Simulation summary

Crystal & Space group & Case & Functional & Shear modulus G [GPa] & Young's modulus (Y) [GPa] \\
\hline
SrZnBi2 & I4/mmm & - & r²SCAN+rVV10 & 23 & 57 \\
KMo$_2$AsTe & P-6m2 & - & r²SCAN+rVV10 & 13 & 35 \\
FeRuP & Pnma & non-spin-polarized & DFT (r2SCAN) & 105 & 281 \\
ScCrC$_2$ & P6$_3$/mmc & - & DFT (r2SCAN) & 139 & 334 \\
Sc7Cu2Te2 & Imm2 & - & DFT (r2SCAN) & 40 & 102 \\
cesium zinc borate fluoride & P321 & - & r²SCAN+rVV10 & 11 & 29.6 \\
Sc$_7$Ni$_2$Te$_2$ & Imm2 & non-spin-polarized & DFT (r2SCAN) & 39.4 & 101 \\
BaCuAuO$_4$ & C2/m & - & DFT (r2SCAN) & 29 & 76 \\
rubidium niobate & P4mm & - & DFT (r2SCAN) & 32 & 83 \\
NaAgTe & Pnma & - & r²SCAN+rVV10 & 17 & 45 \\
RbNi$_3$Pt$_2$Al$_4$ & R-3m & - & DFT (r2SCAN) & 24 & 64 \\
RbBeAs & C2/m & - & r²SCAN+rVV10 & 15.3 & 38.8 \\